DFT results

ordered Zr0.75Ti0.25 (space group Imm2)
functional: DFT-r2SCAN
unscreened plasma energy of free electrons: 3.70 eV
least unscreened plasma energy over polarisations: 3.50 eV
lowest plasmon: 9.56 eV
plasmonic quality −ε1/ε2 at 633 nm: 0.12
sunlight absorbed by an opaque piece: 37 %
daylight through a 10 nm film: 16 %

Rh2Zn5 (space group Pbam)
functional: DFT-r2SCAN
mean Bader basin volume (Rh): 17.6 Å³
mean Bader basin volume (Zn): 13.3 Å³

CaRhSb2 (space group P4/nmm), antimony-121 Mössbauer spectra
functional: DFT-r2SCAN
mean isomer shift against InSb: -0.35 mm/s

NaFe2Mo3O12 (space group P-1)
functional: r²SCAN+U
energy above hull: 9 meV/atom
density: 3.92 g/cm³

La2ScPd3Ga4 (space group P-4m2)
functional: DFT-r2SCAN
plasma frequency: 3.80 eV
rms Fermi velocity: 4.01 ×10⁵ m/s
resistivity times mean free path: 15.2 ×10⁻¹⁶ Ω m²
lowest plasma frequency: 1.83 eV
highest plasma frequency: 4.47 eV
resistivity times mean free path along best axis: 11.1 ×10⁻¹⁶ Ω m²

Ba2AlSi (space group Amm2)
functional: DFT-r2SCAN
resistivity times mean free path along worst axis: 240 ×10⁻¹⁶ Ω m²
spin polarisation of current: 18 %

PdC10N2H10Cl4 (space group C2/m)
functional: r²SCAN+rVV10
electrons per atom (filled shells, C 2p): 2.6
band centre from the valence band top (filled shells, C 2p): -5.82 eV
electrons per atom (filled shells, Cl 3p): 5.5
band centre from the valence band top (filled shells, Cl 3p): -2.06 eV

Ba2CuGa (space group P2_1/m)
functional: DFT-r2SCAN
resistivity times mean free path along worst axis: 78.8 ×10⁻¹⁶ Ω m²